[PBEsol] Cu4NH in P-43m: formation energy = 0.33 eV/atom
[SevenNet-l3i5 (machine-learned potential)] BaSrRu2O6 in Imm2: formation energy = -1.72 eV/atom
[PBE] CaFe2S4 in I4_1/amd: formation energy = -0.65 eV/atom
[PET-OMat-S (machine-learned potential)] ruthenium monosilicide in P6_3/mmc, starting prototype: wurtzite: formation energy = -0.02 eV/atom; vs experiment: RuSi (phase not stated): formation enthalpy -15.9 kcal/mol, or -0.345 eV/atom (298 K)